DFT results

Crystal & Space group & Case & Theory & Extinction ratio of the wire grid at 365 nm [dB] & Pass-axis transmittance of the wire grid at 365 nm [%] \\
\hline
monoclinic Cu2HgSnTe2S2 & C2 & - & Meep, on r2SCAN+rVV10 & 23.0 & 68 \\
monoclinic InRuO4 & P2_1/c & - & Meep, on r2SCAN with the gap of HSE06 & 16.8 & 72 \\
orthorhombic Mn2CoSn3 & Cmmm & - & Meep, on r2SCAN & 23.7 & 65 \\
rhombohedral GaAlSb2 & R3m & - & Meep, on r2SCAN+rVV10 with the gap of HSE06 & 32.2 & 58 \\
MgVO3 & Cmcm & gap: own, wavelength: 365, period: 100, width: 30, height: 150 & Meep, on r2SCAN+U & 0.8 & 93 \\
Sm8Sb3O8 & C2/m & - & Meep, on r2SCAN & 15.5 & 73 \\
rhombohedral Hf3TiN4 & R-3m & - & Meep, on r2SCAN & 2.1 & 41 \\
Hf2CS MAX phase & - & - & Meep, on r2SCAN & 20.6 & 66 \\
Ca2InGe2 & P4/mbm & gap: HSE06, wavelength: 365, period: 100, width: 30, height: 150 & Meep, on PBEsol & 27.6 & 67 \\
rhombohedral Pd4Au3 & R-3m & - & Meep, on r2SCAN & 20.8 & 65 \\
orthorhombic MnFe2Sn3 & Cmmm & - & Meep, on r2SCAN & 23.3 & 65 \\
monoclinic InIr2O6 & P2_1/m & - & Meep, on r2SCAN with the gap of HSE06 & 12.2 & 68 \\
triclinic Ca4Y2Al7Cr2SiO24 & P1 & - & Meep, on r2SCAN+U with the gap of HSE06 & 3.2 & 82 \\
cubic Fe7Co & Im-3m & - & Meep, on r2SCAN & 35.3 & 65 \\
hexagonal Hf4GaN2 & P6_3/mmc & - & Meep, on r2SCAN & 26.1 & 65 \\
K2Ni5Si4 & C2/m & - & Meep, on r2SCAN & 15.7 & 62 \\